Computed values

The band of the O-H stretch of weakly hydrogen-bonded OH bonded to Si (one mode per cell) at the reacting site before the step Hf-O-H* + ZnEt2 → Hf-O-ZnEt* + C2H6 (earlier: HfCl4 binds at O-H and loses Cl as HCl, then H2O replaces the grafted group's Cl with OH, releasing HCl (three times)) on hydroxylated α-cristobalite SiO2(101) (single silanols, 4.9 OH/nm²) (1.6 nm² per periodic cell) was studied in DFT-PBEsol (remark: not checked against measurements), where its infrared intensity (per cell, field normal to the surface) equals 2.3 km/mol.
A Mg–S defect pair (MgHf–SO) in m-hafnium dioxide (lowest-energy configuration for each charge state) was studied in DD-r²SCAN (remark: not checked against measurements), where its lowest principal value of the elastic dipole (positive if it expands the crystal) (charge -2, Fermi level at the valence band top) equals 1.0 eV, its middle principal value of the elastic dipole (positive if it expands the crystal) (charge -2, Fermi level at the valence band top) equals 15.0 eV and its highest principal value of the elastic dipole (positive if it expands the crystal) (charge -2, Fermi level at the valence band top) equals 20.6 eV.